{"compound": "Cs3SF", "space_group": "#221", "method": "MS2", "formation energy [eV per atom]": -1.65}
{"compound": "FeRh2Al4", "space_group": "#139", "method": "MACE-MPA-0 (machine-learned potential)", "bulk modulus B [GPa]": 155}
{"compound": "MgZnPb2P4O16", "space_group": "C2/m", "system": "on the lattice of MgZnSn2P4O16", "method": "HSE06 hybrid DFT", "theoretical Eg [eV]": 2.78}
{"compound": "LiBrF6", "space_group": "R-3m", "method": "SevenNet-l3i5 (machine-learned potential)", "formation energy [eV per atom]": -1.34}
{"compound": "BaCoBi2", "space_group": "#63", "system": "spin-restricted", "method": "r2SCAN meta-GGA", "DOS near EF (about ±0.4 eV) [states/eV per atom]": 0.714, "ΔE vs. the FM-initialized calculation [meV per Co atom]": 210.2}
{"compound": "PtAg", "space_group": "#166", "system": "under 5 GPa pressure", "method": "r2SCAN meta-GGA", "volume per atom [Å^3/atom]": 15.6}
{"compound": "ScZr2As", "space_group": "#63", "method": "OFR2", "DOS near EF (about ±0.2 eV) [states/eV per atom]": 0.965}
{"compound": "UBi2O6", "space_group": "#164", "system": "under biaxial strain of +3% in the (0001) plane, other dimensions fixed", "method": "DFT (PBEsol)", "softest optical mode frequency at q = 0 (negative if unstable) [1/cm]": 53.44, "one-third of the trace of the high-frequency dielectric tensor": 7.872, "zero-frequency electronic refractive index (directional average)": 2.806, "ne − no": -0.086}
{"compound": "ZrRuCoAl", "space_group": "#216", "system": "lattice parameters set to ZrRuCoGa values", "method": "PBEsol+SOC", "DOS near EF (about ±0.2 eV) [states/eV per atom]": 0.164, "highest spin moment of any atom [μ_B]": 0.000}
{"compound": "ScHfP2", "space_group": "#123", "method": "OFR2", "formation energy [eV per atom]": -1.50}
{"compound": "RbMnS2", "space_group": "#119", "method": "SCAN+rVV10", "remark": "not the ground state", "volume per atom [Å^3/atom]": 24.0}
{"compound": "La2Fe2CoPtB4", "space_group": "#21", "method": "DFT (PBEsol)", "theoretical Eg [eV]": 0.00}